Formula & Symmetry & System & Theory & Remark & Result \\
\hline
dissociation of adsorbed CHC into C2* and H* on Si-terminated NbSi$_{2}$(10$\bar{1}$2) & - & - & harmonic transition-state theory on RPBE//rev-vdW-DF2 & - & log10 of the forward rate coefficient in s⁻¹ at 200 °C -3.3; log10 of the forward rate coefficient in s⁻¹ at 300 °C -0.4; log10 of the forward rate coefficient in s⁻¹ at 400 °C 1.7; log10(k$_{rev}$/s⁻¹) at 300 °C, per site at unit coverages 4.9 \\
baddeleyite-type HfO$_{2}$ & - & Tc on the Hf site, total magnetic moment 2 μB for q = +1 and 3 μB for q = 0 & DFT-HSE06 & such energies were too low in their lab check & vertical emission energy for radiative capture of an electron by the defect in charge state +1 2.22 eV; vertical optical ionization energy, electron to the conduction band, initial charge state 0 5.12 eV \\
scission of CH$_{2}$OH* into HCHO* and H* on γ-TiAl(110) terminated by Al & - & - & rev-vdW-DF2 & - & d$_{TS}$(O-H), breaking bond 1.32 Å; magnitude of the imaginary frequency at the transition state in the rigid-slab approximation 1317 1/cm; net Bader charge of the adsorbate at the transition state -1.54 e; E$_{ZPE}$(TS) − E$_{ZPE}$(IS) -0.20 eV \\
amorphous Ga-Zn oxide (Ga:Zn = 1:1) & - & 15 O atoms (those within 4 Å of the defect) at an O vacancy holding two H (charge 0; as two H on metals; the missing O was bonded to 2 Ga and 2 Zn; nearest metals Ga at 1.9 Å, Zn at 2.3 Å, Zn at 2.7 Å, Zn at 3.0 Å and Ga at 3.0 Å) & DFT-r2SCAN & not checked against measurements; a learned potential made the glass & average initial-state O 1s core-level binding energy shift relative to the same atoms in the defect-free structure 0.00 eV \\
fifth transition state in the aqueous cleavage of the Si-N bond of Si(NH2)3-N(SiH3)2 (a cluster model of silicon nitride) by two HF & - & 3 further explicit waters, etchant at 1 mol/L, its parts already together, associative path; at this point: Si-N breaks & ωB97M-V/SMD//B3LYP-D4 & - & Wiberg index of the scissile Si–N bond to the leaving group 0.14; net atomic charge of the silicon centre from intrinsic atomic orbitals 1.83 e; intrinsic atomic orbital (IAO) charge of the departing nitrogen -1.14 e \\
As-doped Si$_{3}$Ge (P-4m2, 6.25% of Ge sites substituted, 7.5×10²⁰ cm⁻³) & - & chemically ordered alloy, periodic neutral impurities, r2SCAN lattice of the undoped host, spin-orbit coupling neglected & DFT-r2SCAN & not checked against measurements & impurity potential seen by electrons 0.21 eV from E$_{C}$ at a crystal momentum transfer of 0.57 Å⁻¹ (rms matrix element × V$_{cell}$) 21 eV Å³ \\
gaseous SnCl4(NMe3) & - & name: tetrachloro(trimethylamine)tin & ωB97M-V without VV10//ωB97X-D3(BJ) & not checked against measurements & rotationally averaged electronic polarisability in the static limit 20.8 Å^3 \\
reaction Ti(CH3NCH2)(N(CH3)2)Cl2* → Ti(N(CH3)2)Cl2* + CH3NCH2* on N/Ti-terminated TiN(100) & - & - & RPBE//rev-vdW-DF2 & - & reaction barrier measured from the adsorbed reactant 1.15 eV \\
gas-phase ion-pair formation e⁻ + SnMe3F → SnMe2F⁺ + CH3⁻ + e⁻ & - & - & ωB97M-V//ωB97X-D3(BJ) & not checked against measurements & thermodynamic threshold (T = 0 K) 9.99 eV \\
gaseous RhH2Cl & - & name: chlorodihydridorhodium & PBE0-D3(BJ)//ωB97X-D3(BJ) & not checked against measurements & anion VDE 3.11 eV \\
Ge–Si bond cleavage in GeH(GeH$_{3}$)(SiH$_{3}$)-SiH$_{3}$ (a cluster model of SiGe) by HF in aqueous solution & - & 3 additional explicit water molecules, 1 M etchant, direct pathway without adduct formation & B3LYP-D4/C-PCM & this method missed its lab check; ωB97M-V's barriers for Ge and SiGe are far above those from measured etch rates & Gibbs free energy at 25 °C of the upper point relative to the lower point (points taken from the ωB97M-V barrier) 186.8 kJ mol⁻¹ \\
the gas-phase dissociation ZrEtCl3⁺ → ZrCl3⁺ + C2H5 & - & - & ωB97M-V//ωB97X-D3(BJ) & not checked against measurements & dissociation energy D_0 1.71 eV \\
free-standing ZrO$_{2}$ slab (parent phase: non-polar orthorhombic Pbcn, orientation: (101), cation layers: 8) & - & indexed with a = 5.0 Å, b = 5.6 Å, c = 5.2 Å, coverage of 2 H$_{2}$O per 41 Å² on each surface & r2SCAN+rVV10 & not checked against measurements & bulk energy of the parent phase with respect to monoclinic P21/c bulk 142.5 meV per cation \\
SiBr* dissociation to Br* and Si* on the Mo(321) surface & - & - & rev-vdW-DF2 & not checked against measurements & energy of reaction with all species adsorbed separately -2.18 eV \\
CH$_{3}$CH$_{2}$OH* → CH$_{2}$CH$_{2}$OH* + H* on Rh(111) precovered with 6.0 Cl/nm² & - & slab area 1.01 × 10⁻¹⁴ cm² per cell & harmonic transition-state theory on RPBE//rev-vdW-DF2 & any barrier to entering the layer is left out & log10 of the reactive sticking coefficient at 300 °C, neglecting site blocking by the layer -15.8 \\
cation–anion codoped Pca2₁ Hf$_{0.5}$Zr$_{0.5}$O$_{2}$ (Al on 3.12% of cation sites, F on 1.56% of anion sites) & - & stress-free, one Zr$_{16}$Hf$_{15}$AlO$_{63}$F SQS, homogeneous ferroelectric reversal along the tetragonal-mediated path & HSE06 on r2SCAN+rVV10 geometries & not checked against measurements & polarisation switching barrier 49.3 meV per formula unit \\
gas-phase reaction AlMeCl2 + HF → AlFCl2 + CH4 & - & - & r2SCAN-D4//PBE0-D3(BJ) & not checked against measurements; the reactants first form a complex; the barrier from the reactants' complex may be much higher & single-step enthalpy of the transition state relative to separated reactants at 298 K -34.3 kJ mol⁻¹ \\
H$_{2}$S adsorbed on the clean RuAl(110) surface & - & intact molecule, surface coverage 1.00 nm^-2 & RPBE & the same calculation in r2SCAN+rVV10 missed its lab check; at best metastable, as a reacted form is lower in r2SCAN+rVV10 & adsorbate binding energy E$_{b}$ (more negative = stronger binding) -0.57 eV \\
reaction of adsorbed Al(CH$_{3}$) with adsorbed H to give adsorbed Al and adsorbed CH$_{4}$ on the Al/Ni-terminated (110) surface of NiAl & - & - & rev-vdW-DF2 & - & d$_{TS}$(Al-C), breaking bond 2.17 Å; forming C-H bond distance at the TS 1.45 Å; magnitude of the imaginary frequency at the transition state in the rigid-slab approximation 1284 1/cm; net Bader charge of the adsorbate at the transition state 0.65 e; E$_{ZPE}$(TS) − E$_{ZPE}$(IS) -0.03 eV \\
Al$_{7}$BN$_{8}$ & Cm & Sn on the B site, alloy with ordered site occupancies & r2SCAN with HSE06 band edges & this method missed its lab check & highest thermodynamically stable charge state 1 e; lowest stable net charge -1 e \\
AlMe2Cl adsorbed on amorphous SiO2 with 2.1 OSiMe3 and 2.1 OH per nm² & - & coverage 0.69 per nm², intact & rev-vdW-DF2//r2SCAN+rVV10 & not checked against measurements; distant slab atoms move, so it may depend on the cell's size; one small patch, and a learned potential made the glass; the surface is metastable, as it has a lower form & adsorption energy relative to ½ [AlMe2Cl]2 -0.53 eV \\
ZrSi$_{2}$ & Cmcm & Ti on the Zr site & r2SCAN + defect scattering theory & not checked against measurements & isotropic average of the dilute-limit defect resistivity per at.% 1.22 μΩ cm per at.%; residual resistivity increase per at.% of defects along [100], dilute limit 0.863 μΩ cm per at.%; specific residual resistivity along the b axis (dilute limit) 1.98 μΩ cm per at.%; c-axis residual resistivity per atomic percent in the dilute limit 0.804 μΩ cm per at.% \\
dissociative attachment process e + GaFBr$_{2}$ → F⁻ + GaBr$_{2}$ in the gas phase & - & - & CCSD(T)//ωB97X-D3(BJ) & not checked against measurements & thermodynamic threshold (T = 0 K) 1.87 eV \\
amorphous InGaZnO4 (cooled at 270 K/ps) & - & Ga atom (neighbours O at 1.81, 1.89, 1.95 and 2.17 Å; H at 1.58 Å; nearest metal Zn at 2.88 Å; 1.58 Å from the defect) at interstitial H (charge -1; as H on metal; nearest metals Ga at 1.6 Å, Ga at 2.2 Å, In at 2.2 Å, Ga at 2.8 Å and Zn at 3.0 Å) & HSE06 ΔSCF on r2SCAN geometries & not checked against measurements; a learned potential made the glass; usually not the lowest form at this charge; without the cell's charged background, about 0.2 eV higher per unit of positive charge & ΔBE(Ga 2p) relative to the Ga mean in the defect-free film -0.36 eV \\